Simulation summary

[r2SCAN on a learned potential's geometries] an extra He atom in amorphous TaN, mean over cells (remark: a learned potential made the glass; too high, as those sites weren't relaxed in DFT): median of E_site − E_min over the other sites = 2.64 eV